Relaxed structures from a DFT study of Ni on Ga's site at the P core of the perfect 60° dislocation in GaP (F-43m)

They can include metastable forms and reference structures, such as a clean host or a free molecule. Learned potentials proposed many of the starting structures, and made any amorphous part.

The defect in the dipole's cell (Ga287NiP288, net moment 1 μB), relaxed in r2SCAN:
576
Lattice="18.2202 -18.9769 -0.8794 21.7806 18.9769 0.4988 0 0 15.4207" pbc="T T T"
P 23.849 -0.412 -0.212
P 22.121 -3.562 0.012
Ga 17.619 -2.761 -0.007
Ga 24.336 -2.755 0.016
P 20.069 -6.719 0.147
Ga 22.285 -5.93 0.132
P 15.467 -3.588 0.068
Ga 11.212 -2.843 0.125
P 19.851 -16.207 0.189
Ga 15.506 -15.418 0.242
Ga 22.137 -15.405 0.194
P 22.299 -13.034 0.22
Ga 24.572 -12.272 0.246
Ga 17.868 -12.246 0.242
P 17.908 -9.885 0.242
P 24.622 -9.876 0.222
Ga 20.124 -9.084 0.204
P 26.88 -6.646 0.2
Ga 15.642 -5.932 0.195
P 29.167 -3.291 0.182
P 15.653 -13.06 0.297
Ga 26.878 -9.07 0.265
Ga 29.134 -5.757 0.262
Ga 13.535 -9.129 0.354
P 13.487 -6.805 0.353
P 11.333 -9.893 0.475
Ga 31.623 -2.632 0.472
Ga 9.135 -6.064 0.564
P 38.896 -0.419 0.632
P 6.91 -6.748 0.675
P 9.132 -3.744 0.656
P 32.251 -0.309 0.704
Ga 34.564 0.427 0.663
Ga 4.991 -2.743 0.83
P 35.063 2.761 0.801
Ga 33.121 6.771 0.918
P 5.584 -0.423 1.006
Ga 1.175 0.425 1.01
Ga 30.905 3.815 0.962
P 30.895 6.111 1.018
Ga 7.944 0.347 1.062
P 8.501 2.662 1.11
P 28.747 3.009 1.118
Ga 28.681 9.906 1.114
Ga 10.954 3.342 1.234
P 10.88 5.795 1.235
Ga 26.501 6.819 1.195
P 13.134 9.087 1.243
P 26.473 9.147 1.21
P 24.34 5.958 1.309
Ga 13.128 6.659 1.293
P 19.871 9.078 1.333
Ga 15.388 9.876 1.31
Ga 22.087 9.885 1.306
P 22.147 12.248 1.332
P 15.452 12.271 1.313
Ga 24.363 13.068 1.29
P 13.78 -0.482 1.44
P 15.611 2.717 1.431
Ga 24.462 3.606 1.37
P 17.688 5.909 1.369
Ga 19.903 6.709 1.361
Ga 17.723 13.036 1.352
P 17.919 15.405 1.411
P 24.541 15.427 1.367
Ga 20.206 16.215 1.417
P 22.314 2.757 1.462
Ga 17.82 3.534 1.453
Ga 15.946 0.35 1.603
P 20.53 -0.418 1.7
P 27.16 -0.335 1.711
Ga 22.695 0.409 1.677
P 18.758 -3.568 1.942
Ga 20.943 -2.765 1.91
P 25.574 -3.509 1.987
Ga 14.342 -2.734 1.963
Ga 27.828 -2.653 2.038
Ga 29.071 0.874 1.965
Ga 18.787 -15.403 2.125
Ga 21.195 -12.242 2.148
P 21.245 -9.871 2.135
Ga 23.486 -9.087 2.14
P 16.747 -6.733 2.123
P 23.449 -6.705 2.077
Ga 18.937 -5.925 2.066
Ga 25.685 -5.894 2.104
P 16.542 -16.232 2.156
P 18.954 -13.039 2.162
Ga 14.601 -12.242 2.238
P 27.998 -9.91 2.214
Ga 16.812 -9.085 2.171
P 30.268 -6.614 2.22
Ga 12.361 -5.96 2.247
P 12.223 -3.62 2.152
P 14.621 -9.904 2.264
Ga 10.229 -9.131 2.414
Ga 32.557 -5.884 2.356
P 32.716 -3.495 2.406
P 10.204 -6.818 2.467
Ga 35.064 -2.751 2.464
Ga 5.853 -5.958 2.63
P 35.577 -0.415 2.58
Ga 37.866 0.403 2.569
P 5.952 -3.619 2.727
Ga 8.163 -2.944 2.656
Ga 31.362 0.695 2.672
Ga 34.1 3.647 2.747
P 34.176 5.975 2.824
P 2.237 -0.398 2.917
Ga 4.541 0.413 2.941
P 31.898 2.968 2.859
P 8.805 -0.689 2.995
P 5.017 2.755 2.993
Ga 7.368 3.481 3.037
Ga 29.805 6.849 2.966
P 29.778 9.16 3.019
Ga 27.649 3.77 3.067
P 7.469 5.877 3.06
P 27.61 6.082 3.105
Ga 9.755 6.635 3.14
P 12.18 2.62 3.228
P 14.304 5.89 3.247
Ga 23.226 6.741 3.239
P 16.52 9.081 3.246
P 23.187 9.096 3.224
Ga 12.01 9.925 3.151
Ga 25.381 9.918 3.153
P 25.422 12.26 3.199
Ga 12.677 0.255 3.33
P 25.572 2.81 3.303
Ga 14.412 3.496 3.319
P 21.035 5.924 3.293
Ga 16.54 6.697 3.284
Ga 18.758 9.869 3.261
P 18.826 12.241 3.277
Ga 21.067 13.044 3.27
P 21.268 15.408 3.332
Ga 23.516 16.243 3.31
P 18.996 2.749 3.403
Ga 21.181 3.561 3.374
P 17.174 -0.424 3.58
P 23.85 -0.41 3.644
Ga 19.35 0.394 3.581
Ga 25.98 0.485 3.594
Ga 17.604 -2.758 3.842
P 15.45 -3.592 3.905
P 22.121 -3.56 3.866
Ga 24.336 -2.753 3.871
P 19.859 -16.209 4.041
Ga 22.147 -15.413 4.044
P 20.068 -6.718 4.001
Ga 15.631 -5.935 4.043
Ga 22.285 -5.928 3.987
P 29.167 -3.292 4.037
Ga 15.504 -15.418 4.094
P 15.654 -13.06 4.149
P 22.303 -13.04 4.074
Ga 24.577 -12.281 4.102
Ga 17.867 -12.244 4.094
P 17.908 -9.883 4.094
P 24.625 -9.882 4.078
Ga 20.124 -9.083 4.058
Ga 26.879 -9.073 4.123
P 26.881 -6.648 4.056
Ga 29.134 -5.758 4.118
P 10.706 -0.648 4.121
Ga 13.52 -9.095 4.186
P 13.457 -6.76 4.164
Ga 11.204 -2.921 4.169
P 11.326 -9.879 4.32
Ga 31.621 -2.633 4.325
Ga 9.108 -6.112 4.429
P 6.888 -6.774 4.536
P 9.111 -3.823 4.545
P 38.91 -0.42 4.482
Ga 34.559 0.427 4.515
P 32.247 -0.31 4.557
Ga 4.998 -2.744 4.685
P 35.062 2.761 4.654
Ga 30.905 3.819 4.816
Ga 33.119 6.783 4.767
P 5.553 -0.428 4.881
Ga 7.904 0.322 4.909
Ga 1.198 0.421 4.854
P 30.895 6.116 4.87
P 8.503 2.646 4.974
P 28.748 3.011 4.972
Ga 26.496 6.812 5.05
Ga 28.669 9.888 4.97
Ga 10.935 3.325 5.115
P 10.885 5.779 5.09
P 13.134 9.086 5.1
P 26.463 9.137 5.066
Ga 24.368 13.069 5.144
Ga 24.458 3.603 5.224
P 17.693 5.916 5.225
P 24.335 5.954 5.163
Ga 13.131 6.659 5.153
Ga 19.909 6.713 5.217
P 19.875 9.081 5.188
Ga 15.389 9.877 5.166
Ga 22.091 9.887 5.16
P 22.152 12.25 5.186
P 15.453 12.271 5.169
Ga 17.724 13.037 5.207
P 24.547 15.426 5.22
P 15.623 2.728 5.29
P 22.31 2.754 5.316
Ga 17.835 3.543 5.31
P 17.922 15.406 5.265
Ga 20.211 16.215 5.27
P 13.865 -0.505 5.413
Ga 16.016 0.369 5.476
Ga 22.685 0.407 5.53
P 20.515 -0.419 5.55
P 27.162 -0.335 5.565
P 18.751 -3.569 5.789
P 25.576 -3.509 5.841
Ga 14.358 -2.803 5.832
Ga 20.938 -2.765 5.761
Ga 29.072 0.877 5.82
P 23.45 -6.705 5.929
Ga 18.933 -5.927 5.917
Ga 27.829 -2.653 5.893
P 16.542 -16.233 6.006
Ga 18.786 -15.402 5.972
P 18.954 -13.039 6.013
Ga 21.194 -12.241 5.998
P 21.245 -9.871 5.986
Ga 16.809 -9.086 6.022
Ga 23.486 -9.087 5.992
P 16.741 -6.734 5.972
Ga 25.686 -5.894 5.959
Ga 14.598 -12.234 6.083
P 14.612 -9.893 6.097
P 27.999 -9.921 6.07
P 30.267 -6.616 6.075
Ga 12.376 -6.034 6.126
P 12.264 -3.719 6.084
Ga 32.556 -5.885 6.211
Ga 10.226 -9.15 6.275
P 10.201 -6.845 6.329
P 32.714 -3.496 6.259
Ga 35.062 -2.751 6.316
P 35.574 -0.415 6.429
Ga 37.862 0.403 6.412
Ga 5.847 -5.963 6.49
Ga 8.154 -2.959 6.521
Ga 31.363 0.696 6.527
P 5.942 -3.624 6.591
Ga 34.101 3.649 6.599
P 31.899 2.969 6.712
P 34.174 5.978 6.673
P 2.226 -0.398 6.781
Ga 4.527 0.412 6.808
Ga 29.802 6.841 6.822
P 8.789 -0.698 6.888
P 5.016 2.752 6.852
Ga 7.371 3.469 6.9
Ga 27.647 3.766 6.921
P 7.47 5.868 6.92
P 29.773 9.149 6.875
P 27.607 6.077 6.96
Ga 9.758 6.619 6.999
Ga 12.01 9.923 7.008
Ga 25.378 9.914 7.01
P 12.176 2.611 7.098
P 14.303 5.886 7.105
P 21.035 5.923 7.149
Ga 16.541 6.695 7.141
Ga 23.225 6.739 7.096
P 16.519 9.08 7.102
P 23.185 9.094 7.081
Ga 18.758 9.868 7.116
P 18.827 12.24 7.131
P 25.416 12.256 7.056
Ga 21.068 13.044 7.124
Ga 12.642 0.25 7.246
P 25.569 2.808 7.157
Ga 14.415 3.493 7.182
Ga 21.183 3.56 7.231
P 21.269 15.407 7.187
Ga 23.519 16.241 7.164
P 18.997 2.749 7.263
Ga 19.358 0.394 7.447
Ga 25.978 0.483 7.446
P 17.181 -0.426 7.458
P 23.848 -0.411 7.495
P 22.121 -3.562 7.716
Ga 17.621 -2.766 7.7
Ga 24.336 -2.754 7.723
Ga 22.285 -5.93 7.839
P 15.471 -3.604 7.778
P 19.849 -16.206 7.892
Ga 15.505 -15.417 7.945
Ga 22.135 -15.402 7.892
P 22.297 -13.032 7.926
Ga 17.867 -12.248 7.946
P 17.907 -9.887 7.944
P 24.623 -9.878 7.93
Ga 20.123 -9.086 7.91
P 20.068 -6.72 7.851
P 26.881 -6.649 7.91
Ga 15.64 -5.952 7.905
P 29.167 -3.293 7.893
P 15.652 -13.059 7.996
Ga 24.572 -12.274 7.953
Ga 13.532 -9.134 8.046
Ga 26.879 -9.076 7.977
P 13.479 -6.81 8.031
Ga 29.134 -5.759 7.973
Ga 11.198 -2.954 8.037
P 10.687 -0.685 8.016
P 11.33 -9.897 8.177
Ga 31.622 -2.633 8.181
Ga 9.106 -6.13 8.288
P 38.886 -0.419 8.332
P 6.885 -6.784 8.393
P 9.102 -3.84 8.41
P 32.25 -0.309 8.412
Ga 34.563 0.427 8.37
Ga 4.989 -2.746 8.545
P 35.062 2.762 8.507
Ga 33.12 6.769 8.624
Ga 1.159 0.428 8.697
Ga 30.905 3.813 8.671
P 30.894 6.108 8.725
P 5.539 -0.43 8.753
Ga 7.906 0.303 8.81
P 8.498 2.631 8.849
P 28.747 3.006 8.826
Ga 28.666 9.879 8.826
Ga 26.494 6.808 8.905
P 26.46 9.132 8.922
Ga 10.929 3.3 9
P 10.885 5.762 8.953
P 24.334 5.951 9.019
Ga 13.128 6.652 9.014
P 13.132 9.081 8.956
P 19.871 9.078 9.044
Ga 15.387 9.874 9.022
Ga 22.087 9.884 9.016
P 22.146 12.247 9.043
P 15.45 12.269 9.023
Ga 24.362 13.066 9
Ga 24.459 3.601 9.08
P 17.689 5.91 9.083
Ga 19.906 6.709 9.073
Ga 17.721 13.034 9.061
P 17.916 15.404 9.118
P 24.541 15.422 9.079
Ga 20.2 16.214 9.119
P 15.615 2.719 9.153
P 22.311 2.753 9.173
Ga 17.83 3.536 9.17
P 13.828 -0.515 9.318
P 20.528 -0.421 9.406
P 27.159 -0.337 9.419
Ga 15.998 0.357 9.351
Ga 22.694 0.407 9.384
P 18.766 -3.574 9.645
Ga 20.95 -2.768 9.617
P 25.574 -3.51 9.695
Ga 14.372 -2.813 9.699
Ga 27.828 -2.654 9.748
Ga 29.071 0.872 9.673
Ga 18.784 -15.403 9.829
P 21.242 -9.871 9.842
Ga 23.483 -9.087 9.846
P 16.752 -6.747 9.829
P 23.448 -6.705 9.784
Ga 18.941 -5.932 9.772
Ga 25.685 -5.895 9.812
P 16.539 -16.23 9.862
P 18.951 -13.039 9.869
Ga 14.602 -12.251 9.941
Ga 21.192 -12.241 9.855
P 27.998 -9.921 9.924
Ga 16.815 -9.097 9.878
P 30.266 -6.617 9.931
P 12.289 -3.769 9.916
P 14.622 -9.915 9.959
Ga 12.385 -6.083 9.977
Ga 10.227 -9.171 10.13
Ga 32.556 -5.886 10.067
P 32.714 -3.496 10.115
P 10.202 -6.867 10.184
Ga 35.063 -2.751 10.173
Ga 5.844 -5.973 10.344
P 35.575 -0.415 10.288
Ga 37.863 0.404 10.275
P 5.94 -3.632 10.447
Ga 8.157 -2.985 10.392
Ga 31.363 0.693 10.382
Ga 34.1 3.644 10.456
P 34.175 5.972 10.532
P 2.174 -0.396 10.622
Ga 4.441 0.434 10.625
P 31.898 2.966 10.568
P 4.995 2.761 10.697
Ga 29.801 6.832 10.676
P 29.772 9.139 10.73
P 8.769 -0.724 10.846
Ga 7.35 3.487 10.753
Ga 27.647 3.761 10.776
P 7.462 5.88 10.769
P 27.606 6.071 10.815
Ga 9.754 6.617 10.857
P 23.182 9.092 10.936
Ga 12.008 9.92 10.865
Ga 25.375 9.91 10.865
P 25.412 12.253 10.912
P 12.166 2.582 10.992
P 25.569 2.805 11.012
P 14.296 5.876 10.964
P 21.033 5.921 11.005
Ga 16.534 6.688 10.999
Ga 23.223 6.737 10.951
P 16.514 9.074 10.958
Ga 18.754 9.864 10.972
P 18.82 12.236 10.986
Ga 21.059 13.04 10.978
P 21.251 15.404 11.039
Ga 23.494 16.239 11.011
P 18.995 2.747 11.12
Ga 14.408 3.481 11.053
Ga 21.18 3.559 11.087
P 17.195 -0.43 11.311
Ga 12.77 0.259 11.267
Ga 19.365 0.393 11.297
Ga 25.979 0.481 11.302
P 23.85 -0.413 11.352
P 15.492 -3.618 11.626
P 22.122 -3.563 11.576
Ga 17.634 -2.767 11.551
Ga 24.337 -2.756 11.58
P 20.069 -6.721 11.711
Ga 22.285 -5.93 11.696
P 29.166 -3.292 11.747
P 19.848 -16.207 11.752
Ga 15.505 -15.419 11.805
Ga 22.133 -15.405 11.752
P 22.297 -13.034 11.783
Ga 24.57 -12.272 11.81
Ga 17.867 -12.248 11.805
P 17.907 -9.887 11.806
P 24.621 -9.876 11.786
Ga 20.123 -9.086 11.768
Ga 26.877 -9.072 11.829
P 26.88 -6.647 11.764
Ga 15.65 -5.961 11.758
Ga 29.133 -5.757 11.827
P 15.652 -13.061 11.86
Ga 13.538 -9.15 11.902
P 13.493 -6.83 11.886
Ga 11.239 -3.134 11.885
P 10.753 -0.841 11.915
P 11.331 -9.898 12.038
Ga 31.622 -2.633 12.037
Ga 9.103 -6.172 12.145
P 6.877 -6.8 12.247
P 38.893 -0.419 12.196
Ga 34.562 0.427 12.228
P 9.097 -3.885 12.268
P 32.249 -0.31 12.269
Ga 4.955 -2.75 12.38
P 35.062 2.761 12.365
Ga 30.905 3.812 12.527
Ga 33.12 6.767 12.482
P 5.421 -0.411 12.556
Ga 1.171 0.426 12.572
Ga 7.681 0.361 12.611
P 30.894 6.108 12.583
P 8.454 2.637 12.683
P 28.747 3.007 12.684
Ga 28.663 9.865 12.679
P 10.874 5.759 12.808
Ga 26.493 6.802 12.76
P 13.13 9.077 12.812
P 26.456 9.126 12.776
Ga 10.942 3.293 12.916
Ga 24.458 3.599 12.935
P 17.688 5.91 12.938
P 24.332 5.948 12.874
Ga 13.119 6.644 12.874
Ga 19.904 6.709 12.929
P 19.87 9.077 12.899
Ga 15.384 9.87 12.878
Ga 22.085 9.883 12.871
P 22.141 12.245 12.897
P 15.449 12.266 12.879
Ga 17.72 13.033 12.918
Ga 24.355 13.064 12.853
P 24.514 15.423 12.925
P 15.614 2.717 13.014
P 22.311 2.752 13.027
Ga 17.822 3.537 13.026
P 17.917 15.404 12.976
Ga 20.202 16.214 12.981
Ga 16.015 0.356 13.205
Ga 22.692 0.405 13.24
P 13.865 -0.467 13.277
P 20.525 -0.421 13.264
P 27.16 -0.336 13.276
P 18.761 -3.571 13.507
Ga 14.399 -2.765 13.519
Ga 20.945 -2.767 13.475
Ga 29.071 0.874 13.531
P 23.449 -6.704 13.641
Ga 18.939 -5.928 13.63
P 25.574 -3.51 13.552
Ga 27.828 -2.653 13.604
P 16.54 -16.231 13.721
Ga 18.785 -15.403 13.689
P 18.952 -13.04 13.727
Ga 21.193 -12.241 13.712
P 21.244 -9.871 13.7
Ga 16.813 -9.091 13.739
Ga 23.484 -9.086 13.703
P 16.749 -6.739 13.693
Ga 25.685 -5.894 13.668
Ga 14.601 -12.244 13.803
P 14.619 -9.906 13.828
P 27.996 -9.911 13.776
P 30.266 -6.614 13.785
Ga 12.41 -6.116 13.841
P 12.36 -3.813 13.77
Ga 32.556 -5.885 13.921
Ga 10.228 -9.164 13.992
P 10.214 -6.859 14.045
P 32.715 -3.495 13.971
Ga 35.063 -2.751 14.03
P 35.575 -0.415 14.145
Ga 37.863 0.404 14.134
Ga 5.828 -5.987 14.193
Ga 8.075 -2.993 14.198
Ga 31.363 0.694 14.24
P 5.883 -3.652 14.282
P 10.746 -0.678 14.294
Ga 34.101 3.645 14.313
P 31.899 2.966 14.425
P 34.176 5.973 14.39
P 8.574 -0.695 14.474
P 2.205 -0.397 14.497
Ga 4.492 0.428 14.531
Ga 29.802 6.837 14.534
P 4.999 2.762 14.562
Ga 7.349 3.488 14.603
Ga 27.647 3.765 14.633
P 7.463 5.883 14.626
P 29.774 9.145 14.587
P 27.607 6.076 14.671
Ga 9.753 6.634 14.705
Ga 12.009 9.925 14.717
Ga 25.372 9.905 14.72
P 12.134 2.435 14.841
P 14.284 5.846 14.815
Ga 23.223 6.736 14.806
P 16.511 9.066 14.813
P 23.18 9.089 14.791
Ga 18.751 9.861 14.827
P 18.821 12.235 14.842
P 25.401 12.244 14.765
Ga 21.062 13.04 14.836
P 25.57 2.807 14.868
Ga 14.334 3.42 14.898
Ga 21.181 3.56 14.941
P 21.034 5.921 14.86
Ga 16.519 6.674 14.851
P 21.259 15.405 14.899
Ga 23.506 16.241 14.878
Ni 12.577 0.211 14.973
P 18.998 2.748 14.973
P 17.201 -0.425 15.171
Ga 19.367 0.395 15.158
Ga 25.979 0.482 15.158
